compound & symmetry & system & method & result & measured \\
\hline
Th$_{4}$Pa$_{3}$Ru$_{3}$ & P6$_{3}$mc, No. 186 & - & LDA & ΔH$_{f}$ -0.30 eV per atom & - \\
DyBO$_{3}$ & P2$_{1}$2$_{1}$2$_{1}$, No. 19 & - & PBE & volumetric mass density 7.04 g/cm3; E$_{hull}$ (compound itself excluded from the hull) 96 meV/atom & DyBO3 (L-DyBO3 (vaterite-type, L-YBO3 structure)): density = 6.68 g/cm³ \\
FeCo$_{2}$Pt & P4/mmm, No. 123 & - & PBE & ΔH$_{f}$ -0.10 eV per atom & - \\
NaCo2O3(OH) & P21/m & - & r2SCAN & ΔH$_{f}$ -1.42 eV per atom & - \\
NaPdTiCl$_{7}$ & P$\bar{1}$, No. 2 & non-spin-polarized & r²SCAN+U & ΔH$_{f}$ -1.43 eV per atom & - \\
ScPt2Sn2 & P-3m1 & - & r2SCAN & calculated E$_{gap}$ 0.00 eV & - \\
KCuNiO$_{3}$ & C2/c, No. 15 & - & r2SCAN & ΔH$_{f}$ -1.12 eV per atom & - \\
Cs2TlSbI6 & R-3 & - & r2SCAN & calculated E$_{g}$^dir 1.43 eV & - \\
BaFe2Te3 & Pm & - & r²SCAN+rVV10 & ΔH$_{f}$ -0.75 eV per atom & - \\
MnRhTe & F$\bar{4}$3m, No. 216 & - & r²SCAN+rVV10 & volumetric mass density 8.30 g/cm3; E$_{hull}$ (compound itself excluded from the hull) 24 meV/atom; E$_{coh}$ 4.37 eV per atom; electronic density of states at the Fermi level N(E$_{F}$) 0.42 per eV per atom & - \\
MnCu & P4/mmm & - & r2SCAN & magnetic moment 0.00 μB/atom & - \\
NaAs & P2$_{1}$/c, No. 14 & - & HSEsol & calculated E$_{gap}$ 1.20 eV & - \\